Simulation summary

r²SCAN predicts that Sr2Zn2O2TeS [P3m1] (remark: signs depend on the cell's orientation) has a piezoelectric stress coefficient (e15) of -0.40 C/m², a piezoelectric stress coefficient (e22) of 0.16 C/m², a piezoelectric stress coefficient (e31) of -0.35 C/m² and a piezoelectric stress coefficient (e33) of 0.19 C/m².
r²SCAN predicts that Ba2SrIrO6 [Fm-3m] has a sizes of spin moments (with spin-orbit coupling, Ir) of 1.10 μB and a sizes of spin moments (with spin-orbit coupling, O) of 0.15 μB.